Q: What does PBEsol give for AgPbSr (P6̄2m)?
A: The volume per atom is 27 Å³ per atom.

Q: What does HISS give for GaTaY (P4/nmm)?
A: The volume per atom is 22 Å³ per atom.